Computed values

According to Tersoff (force field), SiGe (No. 156) has a VRH shear modulus G of 56.43 GPa, an E_VRH of 139.0 GPa, a c11 of 165.9 GPa, a c12 of 53.30 GPa, a c13 of 40.33 GPa and a c33 of 176.9 GPa.
At the PET-OMat-S (machine-learned potential) level, CrReO6 (No. 99) (remark: doubtful: it relaxed to a cell whose proportions differ from the given one's by over 8%) shows a VRH shear modulus G of 32.51 GPa, an E_VRH of 78.16 GPa, a c11 of 219.8 GPa, a c12 of 86.51 GPa, a c13 of 17.97 GPa and a c33 of 10.62 GPa.
At the PET-MAD-S 1.6 (machine-learned potential) level, HgZn2S2Se (No. 44) shows a VRH shear modulus G of 22.81 GPa and an E_VRH of 61.17 GPa.
At the PBE+D3(BJ) level, Na6AsBi (No. 187) (remark: doubtful) shows a VRH shear modulus G of 11.90 GPa, an E_VRH of 30.15 GPa, a c11 of 41.04 GPa, a c12 of 19.97 GPa, a c13 of 4.19 GPa and a c33 of 55.79 GPa.
According to PET-OMat-S (machine-learned potential), ScNbSi2 (No. 38) has a VRH shear modulus G of 38.26 GPa, an E_VRH of 102.9 GPa, a Poisson's ratio (Hill) of 0.345, a longitudinal sound speed in the polycrystalline material of 5.845 km/s, a S-wave velocity of the polycrystalline material of 2.845 km/s and a θD from elastic constants of 369.8 K.
According to MACE-MPA-0 (machine-learned potential), Sn2SO3 (No. 166) has a VRH shear modulus G of 33.89 GPa, an E_VRH of 86.43 GPa, a c11 of 105.6 GPa, a c12 of 38.82 GPa, a c13 of 38.66 GPa and a c33 of 136.6 GPa.
At the MACE-MPA-0 (machine-learned potential) level, MnNiAs2 (No. 164) (remark: not the ground state; doubtful: it relaxed to a cell whose proportions differ from the given one's by over 8%) shows a VRH shear modulus G of 60.66 GPa, an E_VRH of 150.9 GPa, a c11 of 183.8 GPa, a c12 of 77.50 GPa, a c13 of 59.35 GPa and a c33 of 138.7 GPa.
According to PET-OMAD-S+D3(BJ) (machine-learned potential), Y2Sc3GaN6 (C2/m) has a VRH shear modulus G of 119.2 GPa and an E_VRH of 296.3 GPa.
At the PET-OMAD-S (machine-learned potential) level, TaNb2P3 (No. 43) shows a VRH shear modulus G of 98.54 GPa, an E_VRH of 251.0 GPa and a relative energy vs. Cc ordering of -0.451 meV per atom.
At the MACE-MPA-0 (machine-learned potential) level, BaPbSn2O6 (No. 25) shows a VRH shear modulus G of 73.35 GPa, an E_VRH of 182.6 GPa, a Poisson's ratio (Hill) of 0.244, a longitudinal sound speed in the polycrystalline material of 5.290 km/s, a S-wave velocity of the polycrystalline material of 3.077 km/s and a θD from elastic constants of 416.5 K.
According to PET-MAD-S 1.6 (machine-learned potential), TiPdSi2 (Pmn21) has a VRH shear modulus G of 48.05 GPa and an E_VRH of 129.3 GPa.
At the revTPSS level, ZB indium monoarsenide shows a VRH shear modulus G of 24.88 GPa, an E_VRH of 64.63 GPa, a c11 of 74.89 GPa, a c12 of 42.91 GPa, a c44 of 33.46 GPa and a Poisson's ratio (Hill) of 0.299. In experiments on it, the shear modulus is 28 GPa, the Young's modulus is 74 GPa, the C11 is 83.4 GPa (single crystal, 293 K, ultrasonic), the C12 is 45.26 GPa (zinc blende, 300 K), the C44 is 39.59 GPa (zincblende, 298 K, n-type, ultrasound) and the Poisson's ratio is 0.3.